First-principles data

We ran SevenNet-0 (machine-learned potential) on Nb2Ta3C5 (space group Immm) and found that its enthalpy of formation is -0.6 eV/atom. When Ag3PTe4 (space group Pmn2_1) is calculated with PET-OMat-S (machine-learned potential), the enthalpy of formation is 0.0 eV/atom. We ran PBEsol+D3(BJ) on CdMgTeSe (space group Cc) (remark: doubtful: it includes the strain energy of another functional's geometry) and found that its enthalpy of formation is -0.6 eV/atom. We ran SevenNet-0 (machine-learned potential) on orthorhombic perovskite HfCdO3 and found that its enthalpy of formation is -2.6 eV/atom. When Ta2Hf2C3 (space group C2/m) is calculated with r2SCAN, the enthalpy of formation is -0.9 eV/atom. When AlMo6Ti2 (space group C2/m) is calculated with PBEsol, the enthalpy of formation is -0.1 eV/atom. When WNi2 (space group P6/mmm) is calculated with MACE-MPA-0 (machine-learned potential), the enthalpy of formation is 0.0 eV/atom. We ran HSE06 on a sheet of Ge2S3Te (remark: doubtful: it includes the strain energy of another functional's geometry) and found that its enthalpy of formation is -0.1 eV/atom.